Calculated properties

Q: What does PBE give for the (100) face of Sr4As2O [I4/mmm] (7.3 Å thick)?
A: The computed VBM–CBM gap is 0.00 eV.

Task: estimate the PBEsol result for the (10-11) face of Co2Ni2Cu [R-3m] (8.5 Å thick).
Answer: work function φ 4.72 eV

Q: What does MACE-MPA-0+D3(BJ) (machine-learned potential) give for the (010) surface of Pb2ZrTiO6 [Amm2] (12.0 Å film)?
A: The specific surface energy is 1.01 J/m2.

As measured, Ge3N4 (phase not stated) has a formation enthalpy of -65.3 kJ/mol (298 K).
Task: estimate the PBEsol result for Ge3N4 [I-43d] (remark: doubtful).
Answer: ΔHf -0.16 eV atom⁻¹

Q: What does revTPSS give for substitutional gold on the nickel site (Au_{Ni}) (next to 12 Ni) in Ni7Pt [Fm-3m] (14.3% Au doping)?
A: The electronic density of states near the Fermi level (within about 0.4 eV) is 1.347 states/eV per atom, the spin polarization around the Fermi energy is -60.47 %, the total spin magnetic moment of the cell is 3.964 μ_B and the largest atomic spin magnetic moment is 0.616 μ_B.

Task: estimate the PBEsol result for the (11-20) face of MgRuN2 [R3m] (9.8 Å thick).
Answer: electron affinity 3.59 eV

Q: What does PW91 give for the (11-20) face of cadmium germanium nitride (CdGeN2) [P3m1] (9.8 Å thick)?
A: The ionization potential is 4.84 eV.

Q: What does PBE give for the (11-20) face of molybdenum mononitride (MoN) [P6_3/mmc] (7.1 Å thick)?
A: The specific surface energy is 2.30 J/m2.

Q: What does LDA give for the (10-11) face of SnSb2S2Te2 [R-3m] (3.5 Å thick)?
A: The electronic density of states near the Fermi level (within about 0.2 eV) is 0.226 states/eV per atom.

As measured, Ni2Ge (P63/mmc) has a = 3.96 Å (NiAs type).
Q: What does PBE give for Ni2Ge [P63/mmc]?
A: The unit-cell parameter a is 4.028 Å and the c is 5.092 Å.

Q: What does r2SCAN+D3(BJ)-ATM give for the (001) face of Mo4GaS8 [F-43m] (4.8 Å thick)?
A: The largest atomic spin magnetic moment is 0.171 μ_B.

Task: estimate the PBEsol result for the (010) face of Fe4Ni [Fmmm] (5.9 Å thick).
Answer: magnetic moment 2.22 Bohr magnetons per atom

Task: estimate the PBEsol result for a neutral yttrium-on-indium antisite (Y_{In}) in Y3InC [Pm-3m] (35-atom supercell) (remark: doubtful: the moment doesn't fit the electron count, so bands are partly filled on this k-mesh).
Answer: computed energy gap between occupied and unoccupied states 0.000 eV

Q: What does PBE0@PBE give for the (11-20) surface of GeSi5 [P3m1] (3.9 Å film, hydrogen-capped)?
A: The computed VBM–CBM gap is 3.51 eV.

Q: What does PET-OMat-S+D3(BJ) (machine-learned potential) give for SnGeO4 [Cmmm]?
A: The mean atomic volume is 11.0 Å³/atom.

Q: What does PBE give for the (001) face of zirconium diarsenide (ZrAs2) [Pnma] (9.1 Å thick)?
A: The average nearest-neighbor distance ⟨dNN⟩ is 2.653 Å, the z_max − z_min of the slab's atomic positions is 7.826 Å and the shortest interatomic distance d_min is 2.573 Å.

Task: estimate the PBE result for the (100) face of GaAl2 [C2/m] (21.1 Å thick).
Answer: work function φ 3.89 eV

Q: What does PBEsol give for Ta4NbMoC6 [Cm]?
A: The mean atomic volume is 10.8 Å³/atom.

Task: estimate the PBE result for the (101) face of ditantalum silicide (Ta2Si) [I4/mcm] (5.9 Å thick).
Answer: specific surface energy 2.58 J/m2

Task: estimate the r2SCAN+D3(BJ) result for a freestanding sheet of Sb6SSe2Te6 [Cm] (1-layer slab) (remark: doubtful).
Answer: electron affinity 4.05 eV

Q: What does revPBE+D3(BJ) give for Au2Cu2InSn3 [P3m1]?
A: The electronic density of states near the Fermi level (within about 0.4 eV) is 0.310 states/eV per atom.

Q: What does PBE give for Fe2P-type Pt2Ge?
A: The electronic density of states near the Fermi level (within about 0.4 eV) is 0.212 states/eV per atom.

Q: What does PBE give for the (100) surface of W3Mo2 [C2/m] (6.5 Å film)?
A: The specific surface energy is 3.52 J/m2.

Task: estimate the r2SCAN+rVV10 result for Si2CGe [P3m1].
Answer: electronic density of states near the Fermi level (within about 0.4 eV) 0.186 states/eV per atom